Computed values

HSE06 gives Ge1 O5 Pb3 (P2$_1$, #4) a net magnetic moment μ of 0.00 Bohr magnetons per atom.
r2SCAN predicts that Ni1 Pd1 Te1 (P4/nmm, #129) has a net magnetic moment μ of 0.00 Bohr magnetons per atom.
r²SCAN+rVV10 gives graphite (C) (P63/mmc) a net magnetic moment μ of 0.00 Bohr magnetons per atom.
r2SCAN gives B2 C4 Pa3 (Immm, #71) a net magnetic moment μ of 0.00 Bohr magnetons per atom.
r2SCAN predicts that Au2 Ga2 In1 (P6$_3$/mmc, #194) has a net magnetic moment μ of 0.00 Bohr magnetons per atom.
r2SCAN gives Cr2 Te4 Zn1 (Fd$\bar{3}$m, #227) a net magnetic moment μ of 0.86 Bohr magnetons per atom.
r2SCAN gives B4 Hf1 Ho1 (P6/mmm, #191) (remark: 4f moments left out) a net magnetic moment μ of 0.00 Bohr magnetons per atom.
r2SCAN gives CsCl-type iron monosilicide a net magnetic moment μ of 0.00 Bohr magnetons per atom. In the lab, FeSi (phase not stated) shows a saturation moment per atom of 0.1 μB (5 K, disordered alloy, per Fe atom, magnetisation measurements).